{"compound": "TiV₂Ir", "space_group": "F4̄3m, #216", "method": "DFT-PBEsol", "volume per atom [Å³/atom]": 13.6}
{"compound": "HfTiAg4Al2", "space_group": "P-6m2", "method": "r2SCAN+SOC", "volume per atom [Å³/atom]": 17.7}
{"compound": "VMoGe4", "space_group": "Cmmm", "method": "LAK", "volume per atom [Å³/atom]": 15.2}
{"compound": "Zn₆SSeTe₄", "space_group": "P3m1, #156", "method": "Stillinger-Weber (force field)", "wavenumber of the lowest-lying optical phonon at the Brillouin zone centre (negative if imaginary) [cm^-1]": 32.79}
{"compound": "Ga8TeSe7", "space_group": "P3m1", "system": "-1.5% uniaxial strain along [11-20]", "method": "rVV10", "wavenumber of the lowest-lying optical phonon at the Brillouin zone centre (negative if imaginary) [cm^-1]": 11.60}
{"compound": "ZnIn₄As₄S", "space_group": "R3m, #160", "method": "r2SCAN+rVV10", "volume per atom [Å³/atom]": 26.6}
{"compound": "Sc₆CuAuIn₄", "space_group": "I4/mmm, #139", "method": "r2SCAN+D3(BJ)-ATM", "DOS within ~0.4 eV of E_F [states/eV per atom]": 0.735}
{"compound": "Mg₃Te₂Cl₂", "space_group": "I2₁3, #199", "method": "DFT-r2SCAN", "ΔH_f [eV per atom]": -1.42}
{"compound": "Hg₇S₂Se₂Te₃", "space_group": "R3m, #160", "method": "PET-OMat-S+D3(BJ) (machine-learned potential)", "Hill shear modulus [GPa]": 12.52, "Young's modulus (Voigt–Reuss–Hill average) [GPa]": 34.31, "single-crystal elastic constant C11 [GPa]": 64.83, "single-crystal elastic constant C12 [GPa]": 33.32, "single-crystal elastic constant C13 [GPa]": 32.17, "single-crystal elastic constant C33 [GPa]": 72.66}
{"compound": "Ga₂Al₄P₃Bi₃", "space_group": "P4̄m2, #115", "method": "PET-MAD-S 1.6+D3(BJ) (machine-learned potential)", "remark": "without LO-TO splitting", "highest Γ-point phonon frequency [cm^-1]": 394}
{"compound": "PtZn2", "space_group": "I4/mmm", "method": "DFT-PBEsol", "volume per atom [Å³/atom]": 14.2}
{"compound": "KAlH2", "space_group": "Cmcm", "method": "PET-OMat-S (machine-learned potential)", "ΔH_f [eV per atom]": -0.20}